| Formula | Space group | Theory | Unit cell dimension a [Å] | c [Å] | measured |
|---|---|---|---|---|---|
| Sc5Ge3 | P6_3/mcm, no. 193 | HSE06 hybrid DFT | 7.932 | 5.896 | a = 7.939, c = 5.883 Å (Mn5Si3 type, x-ray diffraction) |